Calculated properties

rock-salt SSm in Fm-3m, no. 225, 4f electrons in the valence / BLYP / site-resolved spin magnetic moment of Sm: 5.69 Bohr magnetons
rock-salt SmTe in Fm-3m, 4f electrons in the valence / HSE / site-resolved spin magnetic moment of Sm: 5.93 Bohr magnetons
α-Sm / PBE0 (remark: 4f moments left out) / site-resolved spin magnetic moment of Sm: 0.31 Bohr magnetons [observed: ordered moment 0.1 μB (rhombohedral, for Sm)]